Calculated properties

1. SrPt4Si4 (I422): r2SCAN reflectance (450 nm) 50 %, reflectance (550 nm) 42 %, reflectance (633 nm) 37 %, reflectance (650 nm) 37 %
2. Tl2(C2H2O4)(C2O4) (P21/c): r²SCAN+rVV10 mean Bader charge (Tl) 0.86 e, mean Bader charge (H) 0.67 e, mean Bader charge (C) 1.75 e, mean Bader charge (O) -1.26 e